Computed values

We ran DFT-PBE on Ta3VO6 (P63/mcm) and found that its formation energy from the elements is -2.29 eV/atom.